| Compound | Symmetry | Case | Theory | Remark | Result |
|---|---|---|---|---|---|
| bare Ge(100), with buckled dimers (p(2×2)) | - | Ta atom (in C8H24N4Ta; bonded to 4 N, and to Ge of the surface) of reacted Ta(NMe2)5 (split into C8H24N4Ta (on Ge) and C2H6N (on Ge)), coverage 0.78 per nm² | HSE06 ΔSCF on r2SCAN+rVV10 geometries | not checked against measurements; other products may be lower; less sure, as electrons probably drifted into a level that the hole pulls down; less sure for a transition metal in a compound | Ta 4f7/2 core-level binding-energy shift relative to Ta with 5 N neighbours in gaseous PDMAT -0.09 eV |
| dicobalt silicide | Pnma, orthorhombic | Si lattice sites left vacant at random, starting from ferromagnetic order, with defects on 19% of silicon positions, or 6.2 out of 100 sites in the crystal | PBEsol | any ferromagnetism of this host is weak, and may not be real; not fully relaxed | DOS at EF 1.0 states/(eV atom) |
| free-standing (-111) slab of monoclinic (P21/c) ZrO2 with 6 cation layers | - | clean surface, co-doped with 1 Ta for Zr and 1 N for O per 44 Å² cell, placed in the outermost cation layer | r2SCAN+rVV10 | not checked against measurements | E_sol (monoclinic TaON consumed, monoclinic ZrO2 released) 0.126 eV per Ta; ΔE_vac(doped) − ΔE_vac(undoped) with ΔE_vac taken as dopant-side face minus far face -0.20 eV |
| amorphous SiO2 with 4.1 OH per nm² | - | band of the twist of CH2 bonded to C and N (the lower in wavenumber of 2 such; one mode per cell) at the reacting site after the step O-H* + SiMe3(NEt2) → O-SiMe2(NEt2)* + CH4, 1.5 nm² cell | r2SCAN+rVV10 | such values missed their lab check in r2SCAN+rVV10; one small patch, and a learned potential made the glass; the product may have lower forms | vibrational frequency in the harmonic approximation 1331 1/cm; harmonic vibrational frequency upon H-to-D isotopic substitution 992 1/cm |
| WBr5···N2H4 precursor complex on the gas-phase protolysis pathway to W(NH2NH)Br4 + HBr | - | calculated as a doublet | r2SCAN-D4//ωB97X-D3(BJ) | not checked against measurements; strong spin-orbit coupling is left out | enthalpy relative to the separated reactants at 298 K -121.8 kJ/mol |
| missing oxygen atom near the interface of o-HfO2(100) on a-SiO2 | - | 4.4 Å into the amorphous SiO2 from interface 1, at a site bonded to 2 Si, Fermi level at the VBM of orthorhombic HfO2, against O2 molecules | r2SCAN | one site in one model; not converged with the cell's size; not checked against measurements | ΔHf (q = +2) -0.78 eV |
| initially bare Cu(111), then modified (added H: 1.5 per nm²) | - | recoil ejection of CuH from the surface, kick along the outward normal to the group CuH as a whole with ligands that it shared with its neighbours, which has 9 Cu-Cu and 2 H-Cu bonds to the surface and whose Cu lies 0.96 Å below the highest atom, 0.66 nm² cell at 0 K | RPBE on r2SCAN geometries | the same calculation in r2SCAN missed its lab check on differences between elements' cohesive energies | energy cost of removing a neutral CuH group with both fragment and surface held rigid 3.42 eV |
| an extra Rh atom in amorphous Ta2O5 | - | charge 0, mean over cells | r2SCAN+rVV10 on r2SCAN geometries | not checked against measurements; a learned potential made the glass | barrier for 10 Å migration out of its deepest site 1.26 eV |
| gallium on the arsenic site near the interface of Al2O3 on cation-terminated In0.5Ga0.5As(001) | - | in In0.5Ga0.5As, 7.9 Å from Al2O3/In0.5Ga0.5As interface 2, lower cation-terminated In0.5Ga0.5As(001) face, site coordinated by 2 Ga and 2 In | HSE06 | one site in one model | net spin magnetic moment in charge state 0 0.00 μ_B; closest-neighbor bond length of the Ga atom, to another Ga, charge state 0 2.417 Å; IAO atomic charge of Ga for the defect in charge state 0 -0.18 e |
| In-doped wurtzite Zn0.67Mg0.33O with In on 4.17% of cation sites and charge-compensating vacancies on 2.08% of cation sites | - | cell and ions relaxed to zero stress, one Zn29Mg16In2O48 SQS cell, single ferroelectric domain | r2SCAN+rVV10 | this method missed its lab check; functionals disagree widely | piezoelectric coefficient d33 23.6 pm/V; clamped-film piezoelectric coefficient d33,f along c 11.30 pm/V |
| CHCHNH(a) → CHCHN(a) + H(a) on the Al-terminated (100) face of NiAl | - | - | harmonic transition-state theory on r2SCAN+rVV10//rev-vdW-DF2 | the same calculation in rev-vdW-DF2 missed its lab check on barriers | log10(kf/s⁻¹) at 200 °C -0.6; log10(kf/s⁻¹) at 300 °C 1.8; log10(kf/s⁻¹) at 400 °C 3.5; 300 °C reverse rate constant per site at unit coverages, log10(k/s⁻¹) -0.9 |
| hexagonal La2O3 | P-3m1 | Al on La's site next to Ge on La's site, charge -1, atom: O with 1 Al at 1.83 Å, 1 Ge at 1.98 Å and 2 La at 2.57 Å, 1.8 Å from the defect | HSE06 ΔSCF on r2SCAN geometries | such values missed their lab check | ΔEB(O 1s) relative to the same site in the perfect lattice 0.70 eV; O 1s binding energy minus its site-averaged value in the defect-free lattice 0.83 eV |
| (111) face of bare rhodium | - | ordered monolayer of the thiol C10H5F17S (R-SH → RS* + ½ H2, R = 1H,1H,2H,2H-perfluorodecyl), packing density 3.22 molecules/nm², 2 per supercell | rev-vdW-DF2 | this kind of calculation missed its lab check; such changes were mostly too negative | Φ_coated − Φ_uncoated -0.12 eV |
| clean (110) surface of tantalum | - | N atom (bonded to 5 Ta of the surface) of reacted NO (split into N (on Ta) and O (on Ta)), adsorbed at a surface density of 0.81 × 10¹⁴ per cm² | r2SCAN ΔSCF on r2SCAN+rVV10 geometries | other products may be lower | BE(N 1s) relative to the Fermi edge with single-line experimental calibration 397.10 eV |
| Ga3AlP4 | P-43m, cubic | substitutional Ag on the Al site, ordered phase of the alloy | DD-RSH-CAM | a charge may not be stable | maximum stable charge state, q_max 1 e |
| ligand-exchange pathway from ZrH2Cl2 + AlH3 to ZrH3Cl + AlH2Cl in the gas phase | - | - | collision-limit rate theory on ωB97M-V//ωB97X-D3(BJ) | not checked against measurements; no saddle was found, and the real rate may be far lower; the pair may be trapped as a complex | upper bound on log10(reaction probability per collision) at 100 °C (high-pressure limit) -7.1; upper bound on log10(reaction probability per collision) at 200 °C (high-pressure limit) -5.5; upper bound on log10(reaction probability per collision) at 300 °C (high-pressure limit) -4.4; upper bound on log10(reaction probability per collision) at 400 °C (high-pressure limit) -3.7 |
| 4H-SiC(0001) (top Si atoms each bonded to one H) after replacing 12.2 H/nm² with Cl | - | cell area 0.98 nm² | r2SCAN+rVV10 | a rebuilt layer, which a real surface needn't reach; from a provisional projection; on the hexagonally stacked one of this polytype's two terraces | back-bond strength as mean ICOHP before modification, Si–C bonds that stay intact at surface Si bonding to 1 added Cl -7.02 eV; mean ICOHP of the intact Si–C back bonds after modification, for surface Si bonded to 1 added Cl -7.03 eV |
| amorphous Ga-Zn oxide (Ga:Zn = 2:1) | - | O atom (neighbours Ga at 1.79 Å (which has 4 O), Ga at 1.83 Å (4 O), Zn at 1.96 Å (4 O)), defect-free, quenched sample 4, 1 eV broadening, energy scale calibrated to ZnO's measured peak | LAK with a full core hole on r2SCAN geometries | not checked against measurements; a learned potential made the glass | O K-edge absorption cross section at the 1st of 2 peaks 1.25 Mb; absolute height of the 2nd of 2 peaks in the oxygen K-edge absorption spectrum 0.51 Mb |
| Al(C2H5)3* → Al(C2H5)2* + C2H5* over Al3Sc(111) terminated by Al and Sc, N(CH3)2 precoverage 3.4 nm⁻² | - | A = 1.16 nm² | r2SCAN+rVV10//rev-vdW-DF2 | the same calculation in rev-vdW-DF2 missed its lab check on clean surfaces' barriers; the layer rearranges into a higher form than its reference, and a lower one may exist; it binds differently on the clean surface | transition-state energy relative to that on the clean surface, both referenced to the gas phase 1.41 eV |
| Ir(111), with a quarter layer of O in fcc hollows (2×2) | - | Ti atom (bonded to 4 I, and to O and 2 Ir of the surface) of intact adsorbed TiI4, coverage 0.98 per nm² | PBEsol ΔSCF on r2SCAN+rVV10 geometries | its lab check passed, but had no case like this; its calibration, in a metal, may not carry over; at best metastable, as a reacted form is lower; a bond of the surface opens; less sure for a transition metal in a compound | BE(Ti 2p3/2) relative to the Fermi edge with single-line experimental calibration 454.68 eV |
| gaseous Sb(SiMe3)3 | - | name: tris(trimethylsilyl)antimony | binary-encounter-Bethe (BEB) theory on G0W0 levels//ωB97X-D3(BJ) | not checked against measurements | electron energy E_max at peak ionization cross section 64 eV |
| NH2/NH-terminated a-Si3N4 (4.3 NH2 nm⁻², 4.3 NH nm⁻²) | - | etch step (*N)3Si(NH2) + HF(g) + NH3(g) → (*N)2SiF(NH2) + *NH + NH3(g) (HF breaking the Si-N back bond, with NH3 as the proton's relay), Si site with initial Si-N bond lengths of 1.73, 1.73, 1.79 and 1.79 Å, cleavage of the 1.79 Å bond, 1.16 nm² surface cell | rev-vdW-DF2//r2SCAN+rVV10 | r2SCAN+rVV10 missed its lab check on barriers; a higher saddle may lie on the way; a lower path may exist; its edge-sharing tetrahedra may be unusually reactive; one patch of a glass that a learned potential made; one site of one small amorphous model; other bonds change too; the product has a lower form; the saddle covers only a later part of the step; the saddle covers only part of the step; the surface is metastable, as it has a lower form | activation barrier in the backward direction from an intermediate 0.47 eV |
| alpha-quartz GeO2 | P3121 | F on O's site next to interstitial H, charge +1, spin 1/2, about C1 symmetry, nucleus: O with 1 H at 0.99 Å and 2 Ge at 1.83 to 1.94 Å, 1.94 Å from the atom with the most spin | HSE06 | this charge is never the stable one | smallest-magnitude principal value of the ¹⁷O hyperfine tensor -150 MHz; principal component of A(¹⁷O) with the second-largest magnitude -151 MHz; ¹⁷O A-tensor eigenvalue of largest magnitude -188 MHz; core spin-polarisation contribution to A_iso(¹⁷O) 7.13 MHz |
| clean (111) surface of platinum | - | Ga atom (in CH3Ga; bonded to C, and to 3 Pt of the surface) of reacted GaMe3 (split into CH3Ga (on Pt) and 2 × CH3 (on Pt)), adsorbed at a surface density of 0.94 × 10¹⁴ per cm² | r2SCAN ΔSCF on r2SCAN+rVV10 geometries | not checked against measurements; other products may be lower | work-function-corrected Ga 2p3/2 core-level shift relative to Ga bonded to 3 C in gaseous GaMe3 (adsorbate-free surface Φ added) -1.11 eV; initial-state part of the Ga 2p3/2 shift (relative to Ga bonded to 3 C in gaseous GaMe3, after adding the adsorbate-free surface's work function) 1.98 eV; final-state (screening) part of the Ga 2p3/2 shift (relative to Ga bonded to 3 C in gaseous GaMe3, after adding the adsorbate-free surface's work function) -3.09 eV |
| hexacoordinate site on the (100) face of ScF3 | - | ligand transfer F* + SiCl4 → Cl* + SiFCl3, which hands Cl to a top Sc atom (originally bonded to 6 F), cell area 1.62 nm² | transition-state theory on ωB97M-V//r2SCAN+rVV10 | r2SCAN+rVV10 missed its lab check on barriers | log10 of the gas-surface reaction rate per open site in s⁻¹ at 1 Torr and 150 °C, gas phase as the initial state 4.4; log10 of the gas-surface reaction rate per open site in s⁻¹ at 1 Torr and 250 °C, gas phase as the initial state 3.7; log10 of the gas-surface reaction rate per open site in s⁻¹ at 1 Torr and 350 °C, gas phase as the initial state 3.2; log10 k (k in s⁻¹) at 150 °C, starting from the adsorbed state 8.5; log10 k (k in s⁻¹) at 250 °C, starting from the adsorbed state 9.1; log10 k (k in s⁻¹) at 350 °C, starting from the adsorbed state 9.5 |
| alpha-Al2O3 | R-3c | F on O's site next to Zr on Al's site, in its lowest form at each charge | r2SCAN | the spin is unsure; not checked against measurements | acceptor ionization energy (0/-1) 5.82 eV; pressure coefficient of ε(0/-1) − EV -5 meV/GPa; pressure coefficient of the energy separation from the (0/-1) level up to the CBM 55 meV/GPa |
| zirconium monocarbide | Fm-3m, cubic | (110)[1-10] shear loading, all other σij = 0 | r2SCAN | this method missed its lab check; in r2SCAN an instability sets in before the peak | τ_ideal (true shear stress, first peak) 29.6 GPa; ratio of ideal shear strength to shear modulus 0.164 |
| galena (lead sulphide) | - | substitutional Gd on the Pb site | r2SCAN+rVV10 | - | Q_Bader(Gd), q = +1 1.94 e |
| (2×1)-reconstructed Si0.5Ge0.5(100) surface with every dimer atom capped by a single H | - | recoil ejection of H from the surface, 25° off-normal (outward) kick at a random open azimuth on the outermost H atom, surface bond count 1 (H-Ge), 1.22 nm² surface cell at 0 K | HSE06 on r2SCAN geometries | not checked against measurements | neutral H removal energy at frozen geometry 3.15 eV |
| excess Rh atom in non-crystalline La2Si2O7 | - | charge state q = -1, lowest-energy site per supercell, averaged over supercells | r2SCAN | this method missed its lab check; a learned potential made the glass | nearest-neighbour distance from Rh 2.04 Å |
| P-doped amorphous SiO2 (PSG) with eight Si atoms for every P atom (simulation cell Si32P4O74) | - | reaction P-O + HBr → P-Br + H-O of one molecule with one P-O bond, one representative bond, r = 1.54 Å, attacked atom P (neighbors O ×4), leaving atom O (neighbors P ×1, Si ×1, bond angle 157°) | rev-vdW-DF2 on r2SCAN+rVV10 geometries | not checked against measurements; the glass is a bond-switching model | pre-reaction complex (PRC) formation energy from the free gas molecule and the empty glass host -0.40 eV |
| freestanding 1L h-BN | - | recoil ejection of N from the surface, highest-lying N (3 N-B bonds to the surface) kicked 50° from the outward normal at a random open azimuth, 4.06 nm² in-plane cell, 0 K | PBEsol on r2SCAN geometries | not checked against measurements | neutral N removal energy at frozen geometry 13.56 eV |